DFT (r2SCAN) gives Zn2HfGeO6 (P21/c, monoclinic) a density of 6.43 g/cm³, an energy above competing phases of 103 meV/atom and a cohesive energy of 5.29 eV/atom. hybrid DFT (HSE06) predicts that Al4CON2 (Pmn21, orthorhombic) has a calculated least direct gap of 4.93 eV. r2SCAN+rVV10 predicts that Ge3S5 (Pcca) has a formation energy of -0.28 eV per atom. DFT (r2SCAN) predicts that Fe4Ni2Pt (P4/mmm) has an energy above competing phases of 19 meV/atom. DFT (r2SCAN) predicts that K2Na3B3 (P-4m2) has a volume of 32.6 Å³ per atom. r2SCAN+rVV10 gives YBiIrO5 (P4/nmm, tetragonal) (remark: the magnetic order is undecided) a net magnetic moment of 0.03 μB per atom. r2SCAN+rVV10 predicts that BaYAuSe3 (P21/m, monoclinic) has a density of 6.70 g/cm³, an energy above competing phases of 32 meV/atom and a cohesive energy of 4.82 eV/atom. DFT (r2SCAN) gives WRu3 (P-6m2, hexagonal) a density of 14.31 g/cm³, an energy above competing phases of 131 meV/atom, a cohesive energy of 6.63 eV/atom and a states at Fermi level of 0.98 per eV per atom.